Crystal & System & Functional & Remark & Electric quadrupole coupling constant C_Q of the O-17 nucleus [MHz] \\
\hline
amorphous InGaZnO4 of low density (5.53 g/cm³) & O atom (bonded to 2 Ga and 1 Zn; 2.96 Å from the defect) at interstitial H (charge -1; as a hydroxyl; nearest metals Ga at 2.4 Å, In at 2.6 Å, In at 2.8 Å, Ga at 2.8 Å and In at 2.8 Å) & HSE06 on r2SCAN geometries & such values missed their lab check; a learned potential made the glass; the structure isn't a minimum in HSE06; metals trap two of the electrons, and in HSE06 such forms are almost never as stable as charge +1; includes a lasting rearrangement of the glass & 4.76 \\